First-principles data

ScTiRh2 (space group P4/mmm, tetragonal) by r²SCAN => Sc 3d PDOS at EF (states/eV/Sc atom) 0.47, Ti 3d PDOS at EF (states/eV/Ti atom) 1.09, Rh 4d PDOS at EF (states/eV/Rh atom) 0.42
Ta2Nb5W (space group I4/mmm, tetragonal) by r²SCAN => ΔHf 0.0 eV per atom
CsKCoCl4 (space group P2_1/m, monoclinic) by r²SCAN+U+rVV10 => atomic volume 29 A^3/atom
Sc2ZrNi3 (space group Cmmm, orthorhombic) by r²SCAN => reflectivity for light of wavelength 450 nm 41 %, reflectivity for light of wavelength 550 nm 40 %, reflectivity for light of wavelength 633 nm 39 %, reflectivity for light of wavelength 650 nm 40 %